ZrVB4 (P6/mmm) / r²SCAN (remark: metallic, and in good metals electrons carry most of the heat) / electronic contribution to the thermal conductivity at 300 K (Wiedemann–Franz law): 83 W/mK / Pugh's ductility index (B/G): 1.11 / longitudinal wave velocity: 10.1 km s⁻¹ / transverse acoustic velocity: 6.46 km s⁻¹ / Debye-averaged speed of sound: 7.10 km s⁻¹ / Debye temperature: 1017 K / minimum lattice thermal conductivity κ_min: 3.0 W/mK
Y-Pd-Zn compound Y3PdZn2 (P-3m1, #164) / r²SCAN (remark: metallic, and in good metals electrons carry most of the heat) / electronic contribution to the thermal conductivity at 300 K (Wiedemann–Franz law): 21 W/mK / Pugh's ductility index (B/G): 2.05 / longitudinal wave velocity: 4.43 km s⁻¹ / transverse acoustic velocity: 2.41 km s⁻¹ / Debye-averaged speed of sound: 2.69 km s⁻¹ / Debye temperature: 285 K / minimum lattice thermal conductivity κ_min: 0.65 W/mK
Ta-V-Ir compound TaV5Ir2 (P-4m2, #115) / r²SCAN (remark: metallic, and in good metals electrons carry most of the heat) / electronic contribution to the thermal conductivity at 300 K (Wiedemann–Franz law): 40 W/mK / Pugh's ductility index (B/G): 1.94 / longitudinal wave velocity: 5.96 km s⁻¹ / transverse acoustic velocity: 3.30 km s⁻¹ / Debye-averaged speed of sound: 3.67 km s⁻¹ / Debye temperature: 453 K / minimum lattice thermal conductivity κ_min: 1.2 W/mK
YRhInAl4 (P4/mmm) / r²SCAN (remark: metallic, and in good metals electrons carry most of the heat) / electronic contribution to the thermal conductivity at 300 K (Wiedemann–Franz law): 59 W/mK / Pugh's ductility index (B/G): 1.52 / longitudinal wave velocity: 5.94 km s⁻¹ / transverse acoustic velocity: 3.52 km s⁻¹ / Debye-averaged speed of sound: 3.90 km s⁻¹ / Debye temperature: 436 K / minimum lattice thermal conductivity κ_min: 1.0 W/mK